MgZn<sub>3</sub>S<sub>2</sub>Se<sub>2</sub> (Pm, #6), +1.2% shear strain between [001] and [100] / PET-OMat-S (machine-learned potential) / E(ε) − E(0) 0.240 meV per atom / stress in shear 0.275 GPa
ordered PtGe<sub>0.25</sub>Si<sub>0.75</sub> (Cmc2<sub>1</sub>, #36), -1% biaxial strain in the (001) plane / PET-OMAD-S (machine-learned potential) / E(ε) − E(0) 1.999 meV per atom / avg. in-plane stress (+ = tension) -2.194 GPa
InMnO<sub>3</sub> (P6<sub>3</sub>/mmc, #194), -1.6% biaxial strain in the (0001) plane / PET-OMat-S (machine-learned potential) (remark: not the ground state) / E(ε) − E(0) 5.434 meV per atom / avg. in-plane stress (+ = tension) -4.591 GPa
W<sub>2</sub>Mo<sub>5</sub>N<sub>7</sub> (P-6m2, #187), +3% biaxial strain in the (0001) plane, other dimensions held / PET-MAD-S 1.6 (machine-learned potential) / E(ε) − E(0) 35.22 meV per atom / avg. in-plane stress (+ = tension) 17.77 GPa
manganese telluride (Cmcm, #63), -1% uniaxial strain along [010] / MACE-MPA-0 (machine-learned potential) (remark: doubtful: it relaxed to a cell whose proportions differ from the given one's by over 8%) / E(ε) − E(0) 0.337 meV per atom / stress along the uniaxial loading direction (positive for tension) -0.450 GPa
ordered In<sub>0.4</sub>Ga<sub>0.6</sub>As (C2, #5), -3.6% uniaxial strain along [100] / PBEsol / E(ε) − E(0) 7.996 meV per atom / stress along the uniaxial loading direction (positive for tension) -2.765 GPa
PbZnSe<sub>2</sub> (R-3m, #166), -3.6% biaxial strain in the (0001) plane, other dimensions held / SevenNet-l3i5 (machine-learned potential) / E(ε) − E(0) 26.12 meV per atom / avg. in-plane stress (+ = tension) -5.172 GPa
In<sub>2</sub>AlGaN<sub>4</sub> (P3m1, #156), +1.6% uniaxial strain along [11-20], other dimensions held / SevenNet-l3i5 (machine-learned potential) / E(ε) − E(0) 2.536 meV per atom / stress along the uniaxial loading direction (positive for tension) 3.698 GPa
HgZn3S2Se2 (Amm2), +1% biaxial strain in the (010) plane / Stillinger-Weber (force field) / E(ε) − E(0) 1.722 meV per atom / avg. in-plane stress (+ = tension) 1.213 GPa
Ti<sub>2</sub>Si<sub>3</sub>C<sub>5</sub> (P3m1, #156), +1% uniaxial strain along [0001], other dimensions held / PBE (remark: doubtful: it includes the strain energy of another functional's geometry) / E(ε) − E(0) -1.778 meV per atom
PtS2 (P-3m1), +3% uniaxial strain along [1-100] / MACE-MPA-0+D3(BJ) (machine-learned potential) (remark: doubtful: it relaxed to a cell whose proportions differ from the given one's by over 8%) / E(ε) − E(0) 6.784 meV per atom / stress along the uniaxial loading direction (positive for tension) 4.137 GPa
ordered Mg<sub>0.75</sub>Zn<sub>0.25</sub>O (P3m1, #156), -3% biaxial strain in the (11-20) plane / PET-OMAD-S (machine-learned potential) / E(ε) − E(0) 9.127 meV per atom / avg. in-plane stress (+ = tension) -3.740 GPa
LaY2LuO6 (Pm), +2.25% shear strain between [001] and [010] / MACE-MPA-0+D3(BJ) (machine-learned potential) / E(ε) − E(0) 1.131 meV per atom / stress in shear 1.149 GPa
GaB<sub>5</sub>As<sub>6</sub> (Pmm2, #25), -3% uniaxial strain along [001], other dimensions held / GFN1-xTB (tight binding) / E(ε) − E(0) 9.601 meV per atom / stress along the uniaxial loading direction (positive for tension) -7.129 GPa
Heusler Rh<sub>2</sub>CuSn (Fm-3m, #225), +1.2% biaxial strain in the (001) plane / MACE-MPA-0 (machine-learned potential) / E(ε) − E(0) 1.509 meV per atom / avg. in-plane stress (+ = tension) 1.420 GPa
tin monosulfide, isolated sheet, +0.8% uniaxial strain along a shortest lattice vector / LDA / E(ε) − E(0) 0.218 meV per atom / uniaxial stress as force per unit width (positive for tension) 0.218 N/m
PtPd<sub>2</sub>Ni<sub>3</sub>Si<sub>3</sub> (Amm2, #38), +1.12% shear strain between [010] and [001] / MACE-MPA-0 (machine-learned potential) / E(ε) − E(0) 0.313 meV per atom / stress in shear 0.702 GPa
Ag<sub>3</sub>Cu<sub>4</sub>Al<sub>3</sub> (P3m1, #156), +4.5% biaxial strain in the (0001) plane / EAM (force field) / E(ε) − E(0) 29.69 meV per atom / avg. in-plane stress (+ = tension) 6.154 GPa
NiAuMg<sub>2</sub> (P4/mmm, #123), -0.5% biaxial strain in the (110) plane / PET-OMAD-S (machine-learned potential) (remark: doubtful: it relaxed to a cell whose proportions differ from the given one's by over 8%) / E(ε) − E(0) 0.129 meV per atom / avg. in-plane stress (+ = tension) -0.270 GPa
SnSi6Ge7 (C2), +0.5% biaxial strain in the (100) plane / PBE (remark: doubtful: it includes the strain energy of another functional's geometry) / E(ε) − E(0) -2.012 meV per atom
Ge7Si5 (Cm), -3.6% biaxial strain in the (001) plane, other dimensions held / PET-OMat-S (machine-learned potential) / E(ε) − E(0) 33.15 meV per atom / avg. in-plane stress (+ = tension) -7.172 GPa
Bi2O2Se (I4/mmm), +1.6% biaxial strain in the (110) plane, other dimensions held / SevenNet-0 (machine-learned potential) / E(ε) − E(0) 5.116 meV per atom / avg. in-plane stress (+ = tension) 2.595 GPa
Ti<sub>3</sub>VO<sub>8</sub> (Cm, #8), -1.5% biaxial strain in the (001) plane / MACE-MPA-0 (machine-learned potential) / E(ε) − E(0) 4.492 meV per atom / avg. in-plane stress (+ = tension) -3.910 GPa
half-Heusler TiCoAs, +1.5% shear strain between [001] and [110] / PBEsol / E(ε) − E(0) 0.995 meV per atom / stress in shear 1.511 GPa
ordered Mg<sub>0.6</sub>Zn<sub>0.4</sub>O (C2/m, #12), -0.8% biaxial strain in the (001) plane / PBE+D4 / E(ε) − E(0) 1.196 meV per atom / avg. in-plane stress (+ = tension) -2.508 GPa
Ta<sub>2</sub>VN<sub>3</sub> (P-6, #174), -2.25% biaxial strain in the (0001) plane / LDA / E(ε) − E(0) 24.44 meV per atom / avg. in-plane stress (+ = tension) -17.10 GPa
1T-hafnium diselenide (P-3m1, #164), +1.6% uniaxial strain along [11-20] / LDA / E(ε) − E(0) 2.033 meV per atom / stress along the uniaxial loading direction (positive for tension) 1.829 GPa
TaNb3N4 (P-6m2), +1.5% uniaxial strain along [0001] / optB86b-vdW / E(ε) − E(0) 5.429 meV per atom / stress along the uniaxial loading direction (positive for tension) 10.61 GPa
PdCoOS (R3m, #160), -2.4% uniaxial strain along [0001] / PET-OMat-S (machine-learned potential) / E(ε) − E(0) 8.915 meV per atom / stress along the uniaxial loading direction (positive for tension) -8.998 GPa
MnFe<sub>2</sub>CoNi<sub>8</sub> (P4/mmm, #123), -4.5% uniaxial strain along [001], other dimensions held / MEAM (force field) / E(ε) − E(0) 20.97 meV per atom / stress along the uniaxial loading direction (positive for tension) -13.80 GPa
SnGe<sub>2</sub>SiO<sub>8</sub> (C2/m, #12), -1% biaxial strain in the (001) plane / MACE-MPA-0 (machine-learned potential) / E(ε) − E(0) 2.410 meV per atom / avg. in-plane stress (+ = tension) -3.923 GPa
ordered Ga<sub>0.25</sub>Al<sub>0.75</sub>N (Pm, #6), +3.6% shear strain between [100] and [010] / PET-MAD-S 1.6+D3(BJ) (machine-learned potential) / E(ε) − E(0) 4.740 meV per atom / stress in shear 3.991 GPa